| crystal | space group | case | method | remark | result |
|---|---|---|---|---|---|
| Dy2OS2 | Pnma | S interstitial | DFT-HSE06 | 4f levels left out | trap level Et − Ev (+2/0) 0.41 eV; trap depth Ec − Et (+2/0) 2.72 eV; trap level Et − Ev (0/-2) 2.38 eV; trap depth Ec − Et (0/-2) 0.75 eV |
| BaMgTe2 | Pnma | interstitial Mg | DFT-HSE06 | further charges may be stable | trap level Et − Ev (+2/+1) 1.84 eV; trap depth Ec − Et (+2/+1) 0.11 eV |
| sillimanite (Al2SiO5) | - | Al on the Si site | r²SCAN with HSE06 band edges | - | trap level Et − Ev (0/-1) 1.63 eV; trap depth Ec − Et (0/-1) 5.44 eV |
| orthorhombic cordierite Mg2Al4Si5O18 | - | Al on the Si site, at (0, 0, 0.25), Wyckoff 4a | DFT-HSE06 | further charges may be stable | trap level Et − Ev (0/-1) 1.14 eV; trap depth Ec − Et (0/-1) 5.59 eV |
| Cu2Al2TeSe3 | C2 | N substituting for Se, at (0, 0.76, 0.5) on the 2b Wyckoff position | DFT-HSE06 | - | trap level Et − Ev (0/-1) 0.08 eV; trap depth Ec − Et (0/-1) 2.01 eV |
| ordered Mg0.75Hg0.25Se | Pmn2_1 | Se on the Hg site | r²SCAN+rVV10 with HSE06 band edges | - | trap level Et − Ev (+2/+1) 0.37 eV; trap depth Ec − Et (+2/+1) 2.20 eV; trap level Et − Ev (+1/0) 0.75 eV; trap depth Ec − Et (+1/0) 1.82 eV; trap level Et − Ev (0/-2) 1.90 eV; trap depth Ec − Et (0/-2) 0.67 eV |
| calcium difluoride (CaF2) | Fm-3m | F interstitial neighboring a Ca vacancy | DFT-r2SCAN | v_Ca–F_i(-3) may not be converged | trap level Et − Ev (-2/-3) 2.21 eV |
| silver(I) metaphosphate (AgPO3) | P2_1/c | Cd substituting for Ag | DD-RSH-CAM | - | trap level Et − Ev (+1/-1) 4.96 eV; trap depth Ec − Et (+1/-1) 1.03 eV |
| wurtzite ZnO | P63mc | Na on Zn's site next to Na on Zn's site | DFT-HSE06 | - | trap level Et − Ev (-1/-2) 1.04 eV; trap depth Ec − Et (-1/-2) 1.50 eV |
| ordered Hf0.5Zr0.5O2 | Pc | W substituting for Hf neighboring Mg substituting for Hf, ordered mixed crystal | DFT-HSE06 | the host may rearrange around Mg_Hf–W_Hf(+3); the host may rearrange around Mg_Hf–W_Hf(+2) | trap level Et − Ev (+3/+2) 0.57 eV; trap depth Ec − Et (+3/+2) 5.01 eV |
| ordered Mg0.5Hg0.5S | P3m1 | Li substituting for Mg | DFT-HSE06 | further charges may be stable | trap level Et − Ev (+3/-1) 0.40 eV; trap depth Ec − Et (+3/-1) 1.33 eV |
| titanium(IV) oxide-II | - | Cl substituting for O | r²SCAN with HSE06 band edges | further charges may be stable | trap level Et − Ev (+1/0) 3.72 eV; trap depth Ec − Et (+1/0) 0.47 eV |
| cubic boron nitride | - | Mg substituting for B | PBE0 | - | trap level Et − Ev (+1/0) 0.39 eV; trap level Et − Ev (0/-1) 0.96 eV |
| HgBeSe2 | I-42d | N on Se's site | r²SCAN with HSE06 band edges | further charges may be stable | trap level Et − Ev (+1/-1) 0.19 eV; trap depth Ec − Et (+1/-1) 1.67 eV |
| β-gallium sesquioxide | C2/m | Ca substituting for Ga neighboring C substituting for O | DFT-HSE06 | - | trap level Et − Ev (0/-2) 3.68 eV; trap depth Ec − Et (0/-2) 0.50 eV |
| Nb2MoO8 | P1 | N substituting for O, at (0.24, 0.58, 0.63), Wyckoff 1a | DFT-HSE06 | further charges may be stable | trap level Et − Ev (+3/-1) 1.51 eV; trap depth Ec − Et (+3/-1) 1.78 eV |
| AgVO3·H2O | Pnma | Cl substituting for O, direct coordinates 0.2 0.25 0.23, Wyckoff symbol 4c | DFT-HSE06 | - | trap level Et − Ev (+1/0) 1.76 eV; trap depth Ec − Et (+1/0) 1.57 eV; trap level Et − Ev (0/-1) 3.08 eV; trap depth Ec − Et (0/-1) 0.26 eV |
| cuprous aluminum tetrabromide (CuAlBr4) | P-42c | Cu vacancy | r²SCAN+rVV10 with HSE06 band edges | further charges may be stable | trap level Et − Ev (0/-1) 0.94 eV; trap depth Ec − Et (0/-1) 3.05 eV |
| Tl2SiS3 | P-1 | Tl on the S site, Wyckoff position 2i (0.13, 0.51, 0.23) | DFT-HSE06 | further charges may be stable | trap level Et − Ev (+3/+1) 0.80 eV; trap depth Ec − Et (+3/+1) 1.84 eV; trap level Et − Ev (+1/0) 1.94 eV; trap depth Ec − Et (+1/0) 0.70 eV; trap level Et − Ev (0/-1) 2.04 eV; trap depth Ec − Et (0/-1) 0.60 eV |
| KNbS2 | P63/mmc | K vacancy | r²SCAN with HSE06 band edges | Its formation energy is below zero at every Fermi level, so either the crystal takes up this defect in bulk, or a competing phase that would limit it isn't listed | trap level Et − Ev (0/-1) 0.06 eV; trap depth Ec − Et (0/-1) 1.23 eV |
| GeAsSe | Pnna | Br substituting for Se | r²SCAN+rVV10 with HSE06 band edges | further charges may be stable | trap level Et − Ev (+1/-1) 1.50 eV; trap depth Ec − Et (+1/-1) 0.77 eV |
| 4H-carborundum | P6_3mc | Cl substituting for C neighboring B substituting for C | DFT-HSE06 | - | trap level Et − Ev (+2/+1) 2.18 eV; trap depth Ec − Et (+2/+1) 0.96 eV; trap level Et − Ev (+1/0) 2.49 eV; trap depth Ec − Et (+1/0) 0.65 eV; trap level Et − Ev (0/-1) 2.90 eV; trap depth Ec − Et (0/-1) 0.24 eV |
| Hg4BeSe5 | I-4 | F substituting for Se, on the 8g position, fractional coordinates 0.08, 0.82, 0.79 | r²SCAN+rVV10 with HSE06 band edges | - | trap level Et − Ev (+1/0) 0.62 eV; trap depth Ec − Et (+1/0) 0.00 eV |
| ekanite (Ca2ThSi8O20) | - | O vacancy, Wyck. 16k, x/a = 0.05, y/b = 0.25, z/c = 0.37 | r²SCAN with HSE06 band edges | further charges may be stable | trap level Et − Ev (+2/0) 2.74 eV; trap depth Ec − Et (+2/0) 4.05 eV |